Simulation summary

r2SCAN+rVV10 run on single Cu adatom on Ru(0001) with Si in a quarter of its top layer (remark: not checked against measurements; the slab's magnetism may be an artefact; the added element's arrangement is assumed) finished: adatom migration barrier for hopping in the most favourable direction = 0.173 eV
r2SCAN+rVV10 on rev-vdW-DF2 geometries run on Mo(110) (clean surface), ordered monolayer of the alkyne C20H38 (R-C≡CH → RCC* + ½ H2, R = octadecyl), 4.09 molecules per nm², 2 per cell (remark: not checked against measurements) finished: monolayer formation energy per molecule from the uncoated substrate and the vapor (negative values favorable) = -5.05 eV, substrate work function before coating = 4.77 eV
optB88-vdW//rev-vdW-DF2 run on adsorbed layer of CH3C on Al-terminated Al3Ta(110), 1.4 nm² cell (remark: not checked against measurements; the surface itself rearranges; at best metastable in rev-vdW-DF2) finished: adsorbate formation energy averaged over the layer, 10.0 nm⁻², with chemical potentials set by CH4(g) and H2(g) = 2.60 eV
r²SCAN run on amorphous phase of In-Ga-Zn-O with 1:2:1 cation stoichiometry, O atom (bonded to 2 Ga and 2 Zn; 3.75 Å from the defect) at interstitial H (charge +1; as a hydroxyl; nearest metals Ga at 2.4 Å, Ga at 2.4 Å, Ga at 2.7 Å, Ga at 2.8 Å and Ga at 3.2 Å) (remark: not checked against measurements; a learned potential made the glass; includes a lasting rearrangement of the glass; without the cell's charged background, about 0.2 eV higher per unit of positive charge; with the core hole its sign may differ) finished: initial-state O 1s core-level shift (CLS) from the mean O binding energy in the defect-free film = -0.12 eV, O 1s BE shift (initial state only, same atom, defective minus pristine) = 0.02 eV
r²SCAN run on amorphous In-Ga-Zn oxide (In:Ga:Zn = 2:3:1), O atom (bonded to 4 In; 2.81 Å from the defect) at an O vacancy holding two H (charge +2; as one H on metal and a hydroxyl; the missing O was bonded to 2 In, 1 Ga and 1 Zn; nearest metals Ga at 1.8 Å, In at 2.2 Å, Zn at 2.5 Å, In at 2.5 Å and In at 3.6 Å) (remark: such values missed their lab check; a learned potential made the glass) finished: ¹⁷O C_Q = 3.16 MHz, asymmetry parameter η of the electric field gradient tensor = 0.64
RPBE//rev-vdW-DF2 run on adsorbed layer of Zn atoms on W(110), 1.14 nm² cell (remark: not checked against measurements; at best metastable in rev-vdW-DF2; lies above a mixture of thinner and denser layers in rev-vdW-DF2) finished: average chemisorption or physisorption energy per adsorbate at 14.9 per nm², negative if bound = -1.25 eV
r2SCAN on r2SCAN+rVV10 geometries run on Sr in place of Hf paired with a vacancy of O at the 180° domain wall on (010) in polar orthorhombic (Pca21) HfO2, with the tetragonal pattern kept and the polar layers in register, charge 0, defect at (0, 0, 0) and (0.25, -0.25, 0.25) of the non-polar parent's cell, 3-fold O site, one defect per 53 Å² of wall (remark: not checked against measurements; the defect partly reverses its neighbours; the defect changes its form as the wall passes; a layer can be half reversed, so the wall's places are only nominal) finished: E_b to the domain wall (positive if attractive) = 0.627 eV
DD-r2SCAN run on monoclinic HfO2 in P2_1/c, interstitial Mo (Mo_i), net spin 1 μB at charge -3 and 0 μB at charge -4 (remark: one charge is never the lowest (negative U); the host also self-traps holes; such values missed their lab check) finished: vertical emission energy for radiative capture of a hole by the defect in charge state -4 = 5.14 eV
r2SCAN+rVV10 run on gaseous tetrakis(ethylmethylamido)zirconium (Zr(NEtMe)4), C atom (bonded to 2 H, N and C; one of 4 alike), isolated molecule finished: bond distance R(C–H) = 1.10 Å, bond distance R(C–N) = 1.44 Å, length of the C–C bond = 1.52 Å
HSE06 run on N occupying the oxygen site in a-In2O3, at an O site originally bonded to In at 2.15 Å, In at 2.17 Å, In at 2.20 Å, In at 2.33 Å (remark: a learned potential made the glass; not checked against measurements, and a related check on crystals missed; one site in one model) finished: charge-state transition level (1-/1+) referenced to the VBM = 1.37 eV
PBEsol ΔSCF on r2SCAN+rVV10 geometries run on (100)-oriented Si0.5Ge0.5 in the 2×1 dimer reconstruction with one chemisorbed H at every dimer atom, surface Si atom (bonded to Si and 2 Ge, and to Si of the adsorbate; 0.1 Å below the adsorbate-free surface's top heavy atom) beside the adsorbed product of the step Si-H* + SiH2Cl2 → Si-SiH2Cl* + HCl, coverage 0.82 per nm² (remark: its lab check passed, but had no case like this; one random arrangement of the alloy; the product may have lower forms) finished: Si 2p3/2 core ionization energy (relative to the vacuum level of the surface with no adsorbate, calibrated using one experimental peak) = 104.11 eV, ΔBE(Si 2p3/2) vs. the substrate peak = 0.03 eV
ωB97M-V//ωB97X-D3(BJ) run on the gas-phase dissociation AlCl2(Me-amd) → AlCl2 + Me-amd, Me-amd: N,N'-dimethylacetamidinato (remark: not checked against measurements) finished: ΔE_diss(0 K) = 5.38 eV